PBEsol ΔSCF on r2SCAN+rVV10 geometries run on (0001)-oriented crystalline SiO2 (α-quartz) with 9.7 geminal surface hydroxyls per nm², C atom (in C8H26N4Sn; bonded to 3 H and N; one of 8 alike) of reacted Sn(NMe2)4 (turned into C8H26N4Sn (with H2 from the slab, on O)), surface coverage 0.70 nm⁻² (remark: not checked against measurements; other products may be lower) finished: C 1s binding energy shift with respect to C bound to 3 H and one N in gas-phase TDMASn = 0.57 eV